compound; space group; theory; E(VB) − E(VB−1) [eV]
Cs2CuAuI6; I4/mmm; r²SCAN+rVV10; 0.17
orthorhombic HgNaCsS2; Cmme, No. 67; r²SCAN+rVV10; 0.06
SrGa2SiO6; C2/c; r²SCAN; 0.25
monoclinic Sr2Cl2Se2O8; C2/m, No. 12; r²SCAN; 0.09